{"formula": "beta-Ga2O3 (C2/m) containing 1.6×10²¹ zirconium atoms per cubic centimeter in place of 4.17% of its gallium atoms", "case": "periodically repeated neutral dopants, site with 6 O neighbors and point symmetry m, r2SCAN lattice constants of the pristine host, no SOC", "xc": "r2SCAN", "remark": "the same calculation in HSE06 missed its lab check", "optical effective mass along a (undoped host with as many electrons in rigid bands) [m_e]": 0.501, "optical effective mass along b (undoped host with as many electrons in rigid bands) [m_e]": 0.479, "optical effective mass normal to a and b (undoped host with as many electrons in rigid bands) [m_e]": 0.475}
{"formula": "β-Ga2O3 (C2/m) with H on 1.67% of the O sites (9.5×10²⁰ cm⁻³)", "case": "periodic array of neutral dopants, site beside 3 Ga (1 of them tetrahedral), at the undoped r2SCAN lattice, site symmetry m, no spin-orbit coupling", "xc": "TASK on r²SCAN geometries", "remark": "the same calculation in HSE06 missed its lab check; another form is close in energy, and other methods may prefer it", "optical effective mass along a (undoped host with as many electrons in rigid bands) [m_e]": 0.456, "optical effective mass along b (undoped host with as many electrons in rigid bands) [m_e]": 0.433, "optical effective mass normal to a and b (undoped host with as many electrons in rigid bands) [m_e]": 0.427}
{"formula": "β-Ga2O3 (C2/m) with H on 2.78% of the O sites (1.6×10²¹ cm⁻³)", "case": "periodic array of neutral dopants, site beside 3 Ga (1 of them tetrahedral), at the undoped r2SCAN lattice, site symmetry m, no spin-orbit coupling", "xc": "TASK on r²SCAN geometries", "remark": "the same calculation in HSE06 missed its lab check; another form is close in energy, and other methods may prefer it", "optical effective mass along a (undoped host with as many electrons in rigid bands) [m_e]": 0.517, "optical effective mass along b (undoped host with as many electrons in rigid bands) [m_e]": 0.482, "optical effective mass normal to a and b (undoped host with as many electrons in rigid bands) [m_e]": 0.480}
{"formula": "beta-Ga2O3 (C2/m) containing 1.6×10²¹ fluorine atoms per cubic centimeter in place of 2.78% of its oxygen atoms", "case": "dopants: neutral and periodic, site neighbors: 3 Ga (1 tetrahedral), lattice: undoped r2SCAN, site symmetry: m, SOC: off", "xc": "r2SCAN", "remark": "the same calculation in HSE06 missed its lab check; another form is close in energy, and other methods may prefer it", "optical effective mass along a (undoped host with as many electrons in rigid bands) [m_e]": 0.501, "optical effective mass along b (undoped host with as many electrons in rigid bands) [m_e]": 0.479, "optical effective mass normal to a and b (undoped host with as many electrons in rigid bands) [m_e]": 0.475}
{"formula": "β-Ga2O3 (C2/m) with H on 1.11% of the O sites (6.3×10²⁰ cm⁻³)", "case": "periodic array of neutral dopants, site beside 3 Ga (1 of them tetrahedral), at the undoped r2SCAN lattice, site symmetry m, no spin-orbit coupling", "xc": "LAK on r²SCAN geometries", "remark": "the same calculation in HSE06 missed its lab check; another form is close in energy, and other methods may prefer it", "optical effective mass along a (undoped host with as many electrons in rigid bands) [m_e]": 0.400, "optical effective mass along b (undoped host with as many electrons in rigid bands) [m_e]": 0.393, "optical effective mass normal to a and b (undoped host with as many electrons in rigid bands) [m_e]": 0.386}
{"formula": "Zr-substituted beta-Ga2O3 (C2/m, Ga-site fraction 2.5%, dopant concentration 9.5×10²⁰ cm⁻³)", "case": "periodic neutral impurity centers, 6 O in the first coordination shell, pristine r2SCAN lattice vectors, non-SOC calculation", "xc": "HSE06 on r²SCAN geometries", "remark": "this method missed its lab check", "optical effective mass along a (undoped host with as many electrons in rigid bands) [m_e]": 0.424, "optical effective mass along b (undoped host with as many electrons in rigid bands) [m_e]": 0.410, "optical effective mass normal to a and b (undoped host with as many electrons in rigid bands) [m_e]": 0.405}
{"formula": "W-substituted beta-Ga2O3 (C2/m, Ga-site fraction 1.67%, dopant concentration 6.3×10²⁰ cm⁻³)", "case": "periodically repeated neutral dopants, site with 6 O neighbors and point symmetry m, r2SCAN lattice constants of the pristine host, no SOC", "xc": "r2SCAN", "remark": "the same calculation in HSE06 missed its lab check; dopant states pin the Fermi level, so the carrier count is an estimate", "optical effective mass along a (undoped host with as many electrons in rigid bands) [m_e]": 0.317, "optical effective mass along b (undoped host with as many electrons in rigid bands) [m_e]": 0.317, "optical effective mass normal to a and b (undoped host with as many electrons in rigid bands) [m_e]": 0.304}
{"formula": "Zr-substituted beta-Ga2O3 (C2/m, Ga-site fraction 1.67%, dopant concentration 6.3×10²⁰ cm⁻³)", "case": "periodic neutral impurity centers, 6 O in the first coordination shell, pristine r2SCAN lattice vectors, non-SOC calculation", "xc": "r2SCAN", "remark": "the same calculation in HSE06 missed its lab check", "optical effective mass along a (undoped host with as many electrons in rigid bands) [m_e]": 0.398, "optical effective mass along b (undoped host with as many electrons in rigid bands) [m_e]": 0.391, "optical effective mass normal to a and b (undoped host with as many electrons in rigid bands) [m_e]": 0.382}